Calculated properties

LiBaYTe3 (Cmcm)
functional: r²SCAN
K_0: 35 GPa